Calculated properties

We ran DFT (PBE) on In2Ga3N2As3 (Imm2) and found that its average volume per atom is 20.3 A^3/atom.